According to r²SCAN, Ge substituting for Al (Ge_Al) (6-fold site) in Ti6Al7 [#166] (1/28 substitution) has a lattice constant a of 5.130 Å, a lattice constant c of 27.41 Å, a mean distance from the doped site to its 6 nearest neighbours of 2.632 Å and a change in volume per atom of -0.133 %.
According to r²SCAN, ScPd2Zn3 [#191] has a lattice constant a of 5.077 Å and a lattice constant c of 4.298 Å.